Relaxed structures from a DFT study of these cases:
- N on Si's site with added H near the interface of nitrided SiO2 on Si(001)
- N on Si's site near the interface of nitrided SiO2 on Si(001)

They can include metastable forms and reference structures, such as a clean host or a free molecule. Learned potentials proposed many of the starting structures, and made any amorphous part.

A periodic cell (H6N10O79Si168), relaxed in r2SCAN:
263
Lattice="12.1738 0 0 0 12.1738 0 0.1774 0.0424 29.7856" pbc="T T T"
O 0.775 5.778 0.133
O 4.876 9.846 0.177
O 7.229 2.593 0.308
Si 10.709 11.725 0.34
Si 1.625 0.292 0.368
Si 8.779 3.052 0.554
Si 4.059 5.386 0.559
Si 10.787 7.883 0.596
Si 6.374 10.363 0.622
Si 5.795 1.914 0.664
O 1.312 3.419 0.652
Si 8.507 7.002 0.736
Si 3.43 9.278 0.735
Si 0.103 6.349 1.56
Si 9.815 1.27 1.739
Si 1.438 2.211 1.75
Si 10.971 9.88 1.812
Si 4.881 3.667 1.911
Si 8.64 4.969 1.887
Si 3.786 7.293 1.888
Si 7.376 8.653 1.921
Si 6.127 0.042 2.009
Si 2.442 10.945 1.976
Si 11.673 1.846 3.105
Si 10.592 5.446 3.091
Si 1.866 6.761 3.133
Si 8.053 0.629 3.225
Si 6.77 4.333 3.203
Si 3.105 2.972 3.259
Si 5.587 7.923 3.259
Si 9.201 9.299 3.258
Si 0.62 10.311 3.257
Si 4.27 11.645 3.314
Si 0.066 0.037 4.546
Si 7.418 2.494 4.542
Si 11.101 3.658 4.524
Si 2.464 4.89 4.496
Si 9.9 7.338 4.45
Si 6.188 6.113 4.616
Si 1.287 8.515 4.596
Si 4.942 9.767 4.59
Si 3.731 1.253 4.702
Si 8.626 11.05 4.675
Si 9.261 3.089 5.894
Si 0.699 4.291 5.928
Si 4.305 5.497 5.893
Si 8.079 6.73 5.876
Si 11.641 7.929 5.935
Si 3.122 9.145 5.941
Si 1.866 0.631 5.974
Si 5.61 1.883 5.95
Si 6.781 10.389 5.957
Si 10.47 11.638 5.997
Si 6.194 0.052 7.298
Si 9.859 1.308 7.329
Si 1.298 2.487 7.314
Si 4.95 3.703 7.295
Si 8.676 4.918 7.264
Si 0.094 6.116 7.3
Si 3.733 7.313 7.288
Si 7.455 8.541 7.274
Si 11.065 9.764 7.308
Si 2.506 10.965 7.305
Si 6.827 4.313 8.592
Si 5.598 7.933 8.599
Si 4.352 11.622 8.617
Si 8.024 0.645 8.652
Si 11.674 1.925 8.719
Si 3.12 3.092 8.677
Si 10.467 5.53 8.684
Si 1.916 6.723 8.676
Si 9.264 9.138 8.694
Si 0.706 10.343 8.69
Si 4.981 9.786 9.934
Si 0.096 0.032 9.997
Si 3.714 1.241 10.001
Si 7.404 2.488 9.973
Si 6.261 6.132 9.96
Si 8.625 10.981 10.006
Si 11.111 3.778 10.101
Si 2.549 4.929 10.069
Si 9.91 7.325 10.111
Si 1.316 8.523 10.08
Si 5.547 1.888 11.307
Si 9.234 3.104 11.335
Si 4.459 5.55 11.319
Si 3.187 9.199 11.325
Si 6.773 10.37 11.33
Si 10.459 11.577 11.346
Si 1.9 0.603 11.384
Si 8.028 6.736 11.403
Si 0.763 4.394 11.545
Si 11.739 7.897 11.565
Si 6.102 0.038 12.621
Si 9.856 1.256 12.631
Si 3.973 7.436 12.628
Si 1.322 2.439 12.73
Si 4.974 3.713 12.685
Si 8.587 4.871 12.737
Si 7.398 8.579 12.744
Si 11.03 9.788 12.777
Si 2.452 10.926 12.759
Si 0.165 6.136 13.147
H 2.785 7.032 13.402
Si 7.97 0.664 13.857
Si 3.103 3.262 14.026
Si 4.267 11.666 14.023
Si 11.669 1.752 14.053
Si 6.776 4.249 14.104
Si 9.191 9.183 14.109
Si 10.369 5.379 14.17
Si 5.626 8.032 14.189
Si 0.669 10.188 14.207
N 1.195 6.496 14.615
Si 2.204 5.13 15.298
Si 8.496 11.119 15.308
Si 3.724 1.366 15.368
Si 7.396 2.355 15.366
Si 9.716 7.258 15.398
Si 10.994 3.502 15.491
Si 6.108 6.033 15.463
Si 1.097 8.108 15.498
Si 4.894 9.941 15.517
Si 12.204 12.124 15.54
Si 5.721 1.308 16.625
Si 4.063 5.855 16.628
Si 1.85 0.933 16.716
Si 9.342 2.362 16.687
Si 0.797 3.878 16.706
Si 7.849 6.963 16.728
Si 3.119 8.836 16.719
Si 6.568 11.237 16.697
Si 10.099 12.134 16.694
Si 11.326 8.008 16.897
H 10.865 9.422 16.893
O 3.866 7.421 17.03
O 7.196 8.491 17.005
O 1.374 2.428 17.246
H 5.58 1.871 17.994
O 0.604 4.864 17.988
O 2.324 12.159 17.976
O 9.023 3.183 18.118
O 4.047 5.11 18.094
N 9.923 11.306 18.245
N 2.925 9.458 18.365
O 0.375 10.495 18.36
N 7.139 10.804 18.356
Si 6.988 9.099 18.511
Si 1.923 10.799 18.774
Si 8.361 6.685 19.018
O 5.515 8.732 19.018
Si 8.44 11.645 19.102
Si 11.17 10.569 19.21
O 8.171 1.074 19.299
Si 11.144 7.45 19.254
O 8.086 8.281 19.406
Si 8.356 2.678 19.51
O 7.088 5.843 19.533
Si 3.996 8.7 19.533
Si 0.769 5.198 19.558
Si 3.729 5.542 19.64
N 9.893 6.196 19.689
O 0.376 6.771 19.75
O 3.642 7.147 19.843
O 6.876 3.276 19.851
O 2.279 4.935 20.059
N 10.947 9.01 20.058
O 11.824 4.329 20.338
O 1.945 11.042 20.372
O 11.306 11.697 20.39
Si 6.49 4.713 20.508
O 4.885 4.883 20.569
O 8.729 11.131 20.619
Si 10.303 4.792 20.723
N 9.345 3.287 20.811
O 3.959 9.561 20.914
Si 10.057 11.661 21.427
Si 2.879 10.556 21.601
Si 10.713 9.004 21.796
O 7.263 4.966 21.915
O 9.795 0.883 22.099
O 9.399 8.18 22.242
Si 9.275 2.385 22.32
O 10.419 5.337 22.268
O 3.476 11.902 22.269
O 10.465 10.487 22.433
O 12.004 8.45 22.606
O 2.114 9.713 22.733
O 7.812 2.219 23.038
O 5.826 0.472 23.083
O 10.348 2.998 23.348
Si 7.004 5.63 23.367
Si 4.282 0.287 23.542
Si 10.948 4.482 23.547
O 5.405 5.533 23.454
O 7.403 7.194 23.52
O 0.383 4.444 23.619
Si 0.924 9.099 23.614
Si 8.714 8.139 23.721
Si 6.962 1.2 23.987
O 2.862 5.243 24.004
O 3.828 1.744 24.134
O 8.377 9.621 24.317
O 7.757 4.764 24.517
O 7.902 0.049 24.574
Si 4.34 5.422 24.633
O 1.431 7.911 24.587
O 0.356 10.263 24.57
Si 1.541 4.642 24.72
H 9.625 7.487 24.655
O 4.114 11.376 24.734
O 10.336 5.024 24.936
O 10.276 11.437 25.084
O 6.158 1.931 25.231
Si 8.723 10.974 25.159
Si 4.601 2.437 25.416
O 1.858 3.295 25.549
O 4.638 4.06 25.459
O 4.5 6.767 25.519
Si 8.927 4.625 25.64
Si 11.651 10.913 25.743
O 1.08 5.656 25.869
O 5.328 9.378 25.886
Si 0.887 7.232 25.954
Si 4.336 10.648 26.144
O 9.011 3.126 26.249
O 11.488 7.453 26.205
Si 5.238 7.854 26.47
O 0.344 12.053 26.487
O 2.959 10.012 26.738
O 8.363 10.749 26.718
O 6.718 7.369 26.817
N 3.759 2.036 26.886
O 8.655 5.632 26.853
O 11.245 9.883 26.915
Si 2.281 2.932 27.073
O 1.674 7.79 27.237
O 9.206 8.178 27.244
O 4.853 11.748 27.236
Si 10.801 8.399 27.315
O 10.791 1.491 27.47
Si 8.128 7.004 27.493
Si 9.383 2.26 27.579
O 1.146 2.025 27.739
Si 2.847 8.741 27.749
Si 12.237 0.845 27.761
H 7.261 1.329 27.771
O 4.272 7.952 27.771
N 8.228 1.038 27.854
Si 4.211 0.846 28.04
O 2.35 4.243 28.051
Si 8.445 11.542 28.129
O 9.537 3.312 28.824
O 11.34 8.078 28.791
O 9.867 11.332 28.907
O 2.951 0.408 28.964
O 5.346 1.484 29.006
O 7.302 10.844 29.035
O 7.94 6.8 29.071
H 5.147 5.628 29.186
N 0.218 0.11 29.345
O 2.557 9.181 29.263
Si 2.116 4.704 29.607

A periodic cell (H6N10O79Si168), relaxed in r2SCAN:
263
Lattice="12.1738 0 0 0 12.1738 0 0.1774 0.0424 29.7856" pbc="T T T"
O 0.759 5.755 0.145
O 4.871 9.829 0.166
O 7.226 2.566 0.319
Si 10.699 11.712 0.335
Si 1.618 0.275 0.374
Si 8.772 3.035 0.556
Si 4.049 5.365 0.566
Si 10.777 7.857 0.597
Si 6.367 10.354 0.61
Si 5.79 1.896 0.679
O 1.306 3.397 0.657
Si 8.499 6.97 0.728
Si 3.425 9.259 0.722
Si 0.086 6.324 1.571
Si 9.804 1.247 1.739
Si 1.426 2.191 1.758
Si 10.95 9.856 1.804
Si 4.869 3.647 1.918
Si 8.622 4.943 1.896
Si 3.771 7.275 1.884
Si 7.36 8.626 1.898
Si 6.113 0.017 2.014
Si 2.432 10.917 1.97
Si 11.656 1.819 3.109
Si 10.57 5.418 3.1
Si 1.854 6.734 3.132
Si 8.042 0.596 3.224
Si 6.754 4.298 3.216
Si 5.576 7.898 3.249
Si 9.177 9.262 3.246
Si 0.606 10.276 3.243
Si 3.095 2.945 3.263
Si 4.256 11.613 3.313
Si 11.068 3.626 4.531
Si 2.445 4.86 4.495
Si 9.868 7.307 4.454
Si 0.049 12.17 4.532
Si 7.395 2.446 4.552
Si 6.167 6.087 4.612
Si 1.267 8.485 4.592
Si 4.924 9.734 4.588
Si 3.718 1.219 4.699
Si 8.594 11.004 4.667
Si 9.226 3.057 5.907
Si 0.676 4.253 5.92
Si 4.288 5.461 5.888
Si 8.044 6.702 5.887
Si 11.617 7.895 5.925
Si 3.105 9.106 5.936
Si 1.851 0.586 5.955
Si 5.593 1.816 5.967
Si 6.754 10.348 5.967
Si 10.446 11.587 5.967
Si 9.823 1.241 7.298
Si 1.273 2.434 7.288
Si 4.943 3.657 7.275
Si 8.627 4.891 7.279
Si 0.063 6.079 7.285
Si 3.714 7.274 7.285
Si 7.411 8.505 7.298
Si 11.034 9.726 7.295
Si 2.49 10.928 7.295
Si 6.152 12.152 7.343
Si 3.118 3.013 8.623
Si 6.774 4.286 8.624
Si 5.553 7.887 8.639
Si 8.008 0.596 8.653
Si 11.639 1.846 8.668
Si 10.434 5.503 8.673
Si 1.891 6.679 8.652
Si 9.234 9.11 8.687
Si 0.681 10.318 8.658
Si 4.305 11.517 8.681
Si 3.699 1.193 9.998
Si 7.402 2.45 9.964
Si 11.056 3.689 10.015
Si 2.541 4.844 9.983
Si 6.19 6.099 10.025
Si 1.27 8.495 10.029
Si 8.591 10.937 10.02
Si 0.07 12.159 9.986
Si 9.865 7.3 10.103
Si 4.884 9.662 10.055
Si 5.564 1.817 11.28
Si 9.221 3.091 11.334
Si 6.734 10.308 11.346
Si 1.886 0.548 11.368
Si 0.745 4.233 11.363
Si 4.355 5.463 11.366
Si 8 6.707 11.421
Si 10.437 11.541 11.35
Si 11.717 7.898 11.508
Si 3.032 9.032 11.473
Si 9.86 1.251 12.621
Si 6.102 12.162 12.628
Si 1.347 2.401 12.705
Si 5.058 3.64 12.658
Si 8.695 4.896 12.764
Si 0.345 6.036 12.811
Si 3.555 7.128 12.838
Si 7.276 8.509 12.765
Si 11.009 9.771 12.804
Si 2.396 10.899 12.788
Si 7.975 0.663 13.85
N 2.018 6.314 13.753
Si 11.652 1.86 14.036
Si 3.228 3.073 13.978
Si 4.269 11.573 14.013
Si 6.828 4.272 14.107
Si 10.57 5.491 14.142
Si 9.124 9.176 14.104
Si 5.441 7.927 14.205
Si 0.584 10.404 14.277
H 1.699 7.143 14.43
Si 2.492 5.002 15.082
Si 7.416 2.368 15.35
Si 8.533 11.141 15.31
Si 3.768 1.248 15.363
Si 9.812 7.322 15.394
Si 12.172 0.133 15.546
Si 11.028 3.601 15.482
Si 6.15 6.044 15.504
Si 4.912 9.903 15.536
Si 1.098 8.615 15.674
Si 5.759 1.291 16.609
Si 0.887 4.002 16.577
Si 4.091 5.939 16.626
Si 10.105 0.04 16.708
Si 1.871 1.009 16.72
Si 9.356 2.435 16.674
Si 7.922 6.992 16.704
Si 6.607 11.228 16.672
Si 3.1 8.99 16.793
Si 11.323 8.191 16.934
O 3.71 7.472 17.004
O 7.232 8.505 16.997
O 1.513 2.576 17.137
H 10.593 9.485 17.064
O 0.782 5.012 17.854
O 2.281 0.098 18.029
H 5.577 1.852 17.974
O 9.004 3.238 18.104
O 4.047 5.193 18.086
N 7.171 10.821 18.339
N 9.947 11.41 18.27
N 2.999 9.585 18.447
O 0.393 10.558 18.413
Si 7.021 9.119 18.504
Si 1.937 10.887 18.823
Si 8.392 6.711 18.997
O 5.551 8.757 19.028
Si 8.443 11.694 19.1
Si 11.152 7.51 19.242
Si 11.177 10.625 19.234
O 8.145 1.119 19.29
O 8.118 8.303 19.398
Si 8.349 2.718 19.499
Si 0.809 5.262 19.455
O 7.11 5.869 19.491
Si 3.739 5.623 19.636
Si 4.043 8.781 19.584
N 9.916 6.232 19.667
O 0.387 6.815 19.712
O 6.874 3.317 19.856
O 3.658 7.225 19.864
O 2.29 5.003 20.041
O 11.836 4.338 20.139
N 10.943 9.057 20.071
O 1.963 11.107 20.425
O 11.305 11.732 20.434
Si 6.502 4.767 20.49
O 4.9 4.957 20.556
O 8.719 11.169 20.616
Si 10.352 4.805 20.652
N 9.363 3.317 20.787
O 4.015 9.626 20.975
Si 10.037 11.688 21.445
Si 2.902 10.603 21.64
Si 10.706 9.034 21.805
O 7.287 5.031 21.89
O 9.764 0.911 22.108
O 10.542 5.335 22.194
Si 9.272 2.424 22.304
O 9.407 8.185 22.259
O 3.479 11.953 22.311
O 10.427 10.508 22.453
O 12.01 8.492 22.601
O 2.135 9.738 22.757
O 7.812 2.273 23.036
O 5.844 0.508 23.102
O 10.357 3.023 23.326
Si 7.022 5.651 23.359
Si 10.998 4.49 23.503
O 5.428 5.501 23.462
O 7.391 7.221 23.532
Si 4.304 0.323 23.572
O 0.429 4.409 23.602
Si 0.933 9.116 23.617
Si 8.704 8.167 23.729
Si 6.983 1.243 23.995
O 2.888 5.238 24.019
O 3.853 1.778 24.167
O 8.359 9.655 24.307
O 7.799 4.784 24.492
O 7.936 0.096 24.57
Si 4.365 5.425 24.644
O 1.427 7.91 24.575
O 0.365 10.268 24.587
Si 1.563 4.632 24.72
H 9.604 7.524 24.679
O 4.144 11.401 24.755
O 10.375 5.059 24.88
O 10.283 11.435 25.104
Si 8.723 10.998 25.156
O 6.185 1.961 25.253
Si 4.626 2.461 25.45
O 4.657 4.084 25.508
O 4.527 6.789 25.497
O 1.873 3.292 25.563
Si 8.978 4.649 25.605
Si 11.659 10.914 25.76
O 1.067 5.652 25.85
Si 0.885 7.229 25.94
O 5.353 9.39 25.897
O 9.064 3.155 26.233
O 11.489 7.461 26.205
Si 4.352 10.652 26.154
Si 5.26 7.862 26.466
O 0.35 12.06 26.496
O 2.972 10.004 26.729
O 8.344 10.764 26.71
O 8.71 5.661 26.815
O 6.737 7.367 26.815
N 3.772 2.042 26.91
O 11.265 9.887 26.94
Si 2.289 2.931 27.087
O 1.686 7.776 27.219
O 9.214 8.201 27.27
Si 10.813 8.402 27.327
O 4.856 11.744 27.258
O 10.801 1.504 27.484
Si 8.151 7.005 27.484
Si 9.394 2.278 27.568
H 7.267 1.348 27.726
Si 2.857 8.729 27.734
Si 12.242 0.848 27.771
N 8.232 1.057 27.828
O 1.157 2.021 27.755
O 4.285 7.945 27.762
Si 4.209 0.84 28.056
O 2.342 4.245 28.059
Si 8.436 11.559 28.118
O 9.523 3.318 28.826
O 11.353 8.056 28.798
O 9.857 11.342 28.895
O 2.946 0.397 28.974
O 5.342 1.472 29.024
O 7.294 10.867 29.033
O 7.954 6.754 29.056
H 5.135 5.605 29.19
O 2.556 9.164 29.249
N 0.212 0.1 29.35
Si 2.105 4.689 29.619

A periodic cell (H6N10O79Si168, charge +1, net moment 1 μB), relaxed in r2SCAN:
263
Lattice="12.1738 0 0 0 12.1738 0 0.1774 0.0424 29.7856" pbc="T T T"
O 0.759 5.76 0.144
O 4.87 9.831 0.169
O 7.225 2.569 0.322
Si 10.699 11.713 0.333
Si 1.616 0.277 0.372
Si 8.772 3.037 0.554
Si 4.05 5.368 0.562
Si 10.777 7.859 0.596
Si 6.366 10.357 0.608
Si 5.79 1.896 0.678
O 1.305 3.404 0.66
Si 8.498 6.972 0.726
Si 3.425 9.261 0.721
Si 0.086 6.327 1.568
Si 9.803 1.248 1.736
Si 1.425 2.194 1.755
Si 10.951 9.858 1.803
Si 4.868 3.649 1.914
Si 8.622 4.945 1.893
Si 3.771 7.276 1.882
Si 7.36 8.628 1.896
Si 6.113 0.018 2.013
Si 2.43 10.919 1.969
Si 11.655 1.821 3.106
Si 10.571 5.419 3.096
Si 1.855 6.735 3.13
Si 8.042 0.596 3.221
Si 6.753 4.299 3.211
Si 5.577 7.899 3.245
Si 9.178 9.263 3.243
Si 0.605 10.277 3.241
Si 3.095 2.947 3.259
Si 4.255 11.614 3.31
Si 9.868 7.307 4.449
Si 7.394 2.447 4.546
Si 11.067 3.627 4.528
Si 2.444 4.861 4.49
Si 0.049 12.172 4.528
Si 6.167 6.087 4.606
Si 1.267 8.485 4.588
Si 4.923 9.734 4.582
Si 3.716 1.22 4.694
Si 8.595 11.005 4.663
Si 1.851 0.588 5.949
Si 9.224 3.057 5.902
Si 0.675 4.253 5.915
Si 4.288 5.461 5.881
Si 8.044 6.701 5.88
Si 11.617 7.894 5.919
Si 3.105 9.107 5.929
Si 5.592 1.817 5.96
Si 6.753 10.347 5.96
Si 10.446 11.588 5.963
Si 9.822 1.243 7.293
Si 1.273 2.436 7.282
Si 4.943 3.659 7.268
Si 8.623 4.891 7.274
Si 0.062 6.079 7.279
Si 3.713 7.275 7.278
Si 7.41 8.503 7.288
Si 11.033 9.725 7.287
Si 2.489 10.928 7.287
Si 6.152 12.153 7.332
Si 8.004 0.597 8.643
Si 3.119 3.015 8.615
Si 6.771 4.287 8.622
Si 1.89 6.679 8.644
Si 5.553 7.886 8.63
Si 0.68 10.319 8.647
Si 11.639 1.849 8.662
Si 10.432 5.5 8.664
Si 9.231 9.111 8.677
Si 4.304 11.52 8.67
Si 3.704 1.196 9.986
Si 7.4 2.448 9.957
Si 11.052 3.692 10.012
Si 2.541 4.847 9.977
Si 6.185 6.101 10.022
Si 1.269 8.495 10.018
Si 4.89 9.665 10.04
Si 8.584 10.937 10.006
Si 0.068 12.158 9.974
Si 9.854 7.296 10.088
Si 1.886 0.554 11.348
Si 5.564 1.816 11.276
Si 9.218 3.085 11.327
Si 6.731 10.311 11.34
Si 10.429 11.547 11.332
Si 0.748 4.232 11.358
Si 4.351 5.458 11.367
Si 7.995 6.704 11.417
Si 11.708 7.898 11.486
Si 3.035 9.037 11.454
Si 9.854 1.246 12.617
Si 6.104 12.164 12.626
Si 1.344 2.395 12.696
Si 5.061 3.637 12.657
Si 8.683 4.886 12.754
Si 0.319 6.037 12.801
Si 3.574 7.15 12.832
Si 7.274 8.511 12.756
Si 10.973 9.762 12.773
Si 2.419 10.911 12.763
N 1.996 6.351 13.796
Si 7.973 0.662 13.852
Si 11.652 1.851 14.027
Si 3.224 3.064 13.963
Si 4.272 11.583 14.018
Si 6.826 4.268 14.113
Si 10.559 5.465 14.134
Si 9.113 9.175 14.105
Si 5.449 7.929 14.21
Si 0.561 10.445 14.191
H 1.719 7.146 14.422
Si 2.492 4.979 15.093
Si 8.531 11.14 15.314
Si 3.769 1.255 15.373
Si 7.417 2.364 15.356
Si 9.799 7.301 15.368
Si 11.025 3.584 15.486
Si 6.155 6.046 15.506
Si 4.934 9.912 15.534
Si 12.172 0.133 15.553
Si 1.028 8.86 15.825
Si 5.76 1.296 16.623
Si 0.875 3.99 16.588
Si 4.094 5.922 16.621
Si 10.104 0.029 16.717
Si 1.876 1.004 16.728
Si 9.354 2.428 16.686
Si 7.928 6.985 16.716
Si 6.615 11.236 16.689
Si 3.15 9.008 16.814
O 3.622 7.447 16.937
Si 11.259 8.152 16.959
O 7.254 8.506 16.996
H 10.545 9.459 17.046
O 1.505 2.566 17.145
O 0.779 5.016 17.849
O 2.281 0.086 18.032
H 5.575 1.858 17.986
O 9.006 3.234 18.11
O 4.055 5.203 18.088
N 7.174 10.816 18.349
N 9.953 11.389 18.271
O 0.4 10.537 18.417
Si 7.026 9.114 18.506
N 3.009 9.582 18.456
Si 1.941 10.883 18.841
Si 8.387 6.702 19.013
O 5.543 8.742 18.994
Si 8.451 11.686 19.111
Si 11.182 10.617 19.249
O 8.157 1.112 19.284
Si 11.142 7.501 19.278
O 8.11 8.294 19.409
Si 8.352 2.712 19.509
Si 0.807 5.257 19.457
O 7.105 5.853 19.482
Si 3.741 5.619 19.643
Si 4.053 8.777 19.601
N 9.912 6.228 19.682
O 0.387 6.813 19.708
O 6.874 3.305 19.861
O 3.659 7.224 19.861
O 2.29 4.999 20.033
O 11.833 4.333 20.131
N 10.944 9.052 20.084
O 1.969 11.094 20.437
O 11.313 11.731 20.436
Si 6.503 4.757 20.498
O 4.9 4.949 20.557
O 8.731 11.162 20.622
Si 10.353 4.794 20.665
N 9.363 3.312 20.794
O 4.034 9.631 20.979
Si 10.047 11.688 21.455
Si 2.915 10.601 21.657
Si 10.714 9.033 21.826
O 7.291 5.035 21.888
O 9.767 0.913 22.105
O 10.552 5.329 22.198
Si 9.271 2.423 22.318
O 9.416 8.184 22.27
O 3.486 11.957 22.313
O 10.441 10.511 22.461
O 12.026 8.493 22.604
O 2.153 9.724 22.763
O 7.809 2.273 23.039
O 5.848 0.503 23.112
O 10.359 3.022 23.332
Si 7.022 5.652 23.363
Si 11.005 4.486 23.514
O 5.43 5.493 23.46
O 7.386 7.225 23.524
Si 4.307 0.326 23.582
O 0.436 4.402 23.601
Si 0.947 9.113 23.629
Si 8.699 8.167 23.737
Si 6.985 1.241 24.005
O 2.891 5.238 24.022
O 3.858 1.783 24.169
O 8.359 9.658 24.306
O 7.807 4.789 24.489
O 7.949 0.101 24.571
Si 4.368 5.425 24.648
O 1.434 7.904 24.583
O 0.377 10.271 24.589
Si 1.567 4.628 24.724
H 9.594 7.519 24.689
O 4.134 11.401 24.758
O 10.381 5.059 24.884
O 10.289 11.426 25.102
Si 8.727 10.998 25.159
O 6.187 1.961 25.261
Si 4.629 2.464 25.457
O 4.661 4.086 25.513
O 4.534 6.792 25.493
O 1.878 3.289 25.564
Si 8.982 4.653 25.609
Si 11.667 10.915 25.763
O 1.061 5.645 25.851
Si 0.886 7.222 25.948
O 5.351 9.392 25.895
O 9.065 3.157 26.233
O 11.49 7.464 26.206
Si 4.347 10.65 26.157
Si 5.263 7.865 26.466
O 0.354 12.066 26.495
O 2.969 9.999 26.73
O 8.346 10.765 26.711
O 8.713 5.667 26.816
O 6.742 7.374 26.811
N 3.774 2.043 26.914
O 11.276 9.889 26.944
Si 2.291 2.931 27.09
O 1.69 7.764 27.227
O 9.217 8.206 27.274
Si 10.817 8.405 27.329
O 4.853 11.742 27.26
O 10.801 1.506 27.484
Si 8.153 7.011 27.484
Si 9.394 2.28 27.568
H 7.267 1.352 27.736
Si 2.858 8.724 27.736
Si 12.242 0.851 27.77
N 8.232 1.06 27.83
O 1.159 2.023 27.761
O 4.288 7.944 27.762
Si 4.21 0.839 28.058
O 2.344 4.248 28.06
Si 8.436 11.561 28.119
O 9.524 3.321 28.826
O 11.357 8.057 28.8
O 9.856 11.341 28.897
O 2.947 0.398 28.977
O 5.344 1.469 29.026
O 7.292 10.87 29.033
O 7.953 6.758 29.056
H 5.139 5.61 29.19
O 2.556 9.161 29.25
N 0.212 0.102 29.35
Si 2.105 4.693 29.617
